Computed values

PET-OMAD-S (machine-learned potential) run on Ta4V3 (P6/mmm), neutral tantalum-site vacancy (15-fold site), V-rich case, periodic cell with 28 atoms finished: E_f = 3.91 eV
SevenNet-l3i5 (machine-learned potential) run on Ti8PdSi2Sb4 (C2), neutral palladium-on-antimony antisite defect, 30-atom supercell, elemental reference states finished: E_f = 0.92 eV
MS1 run on BaSi2 (P4_332), neutral silver interstitial, Ba-rich case, periodic cell with 48 atoms (remark: doubtful: it includes the strain energy of another functional's geometry) finished: E_f = 2.58 eV
LDA run on AuSn3Te4 (R3m), neutral tellurium-on-gold antisite defect, 32-atom supercell, elemental reference states (remark: doubtful: it includes the strain energy of another functional's geometry) finished: E_f = -0.14 eV
r²SCAN run on KSe (P-62m), neutral potassium-site vacancy (site 1 of 2), K-rich case, periodic cell with 36 atoms finished: E_f = 3.08 eV
r²SCAN run on Ca6Pt5Au (Immm), neutral calcium-site vacancy (next to 2 Au, 6 Ca and 6 Pt), 24-atom supercell, elemental reference states finished: E_f = 2.50 eV
PBEsol run on Ir3CoSi2 (Pmc2_1), neutral iridium-site vacancy (next to 8 Ir and 5 Si), 24-atom supercell, elemental reference states finished: E_f = 1.05 eV
HSE06 run on GdSF (P4/nmm), neutral fluorine self-interstitial, 24-atom supercell, elemental reference states (remark: doubtful: it includes the strain energy of another functional's geometry) finished: E_f = 1.07 eV
MACE-MPA-0 (machine-learned potential) run on Mg4PbP2As2 (P4/mmm), neutral Pb vacancy, 36-atom cell, from the pure elements finished: E_f = 1.93 eV
BEEF-vdW run on Ga8PAs4Sb3 (Cm), neutral antimony-on-arsenic antisite defect (site 2 of 4), 32-atom supercell, elemental reference states (remark: doubtful: it includes the strain energy of another functional's geometry) finished: E_f = 0.64 eV
PBEsol run on MgZn6O7 (R3), neutral oxygen-site vacancy (site 2 of 3), 28-atom supercell, elemental reference states finished: E_f = 4.19 eV
HSE06 run on ZrNb2P (Cmcm), neutral phosphorus-on-niobium antisite defect, 24-atom supercell, elemental reference states (remark: doubtful: it includes the strain energy of another functional's geometry) finished: E_f = 0.85 eV